First-principles data

Compound, Symmetry, Functional, Result
Fe3Sr2O5, Cmmm, PBEsol+U, density of states within about 0.2 eV of the Fermi level 0.059 states/eV per atom; spin polarisation near the Fermi level 63.26 %; largest spin moment on one atom 3.728 μB
BiTlAg2Cl6, R3, SG4, mean electron mass 2.00 electron masses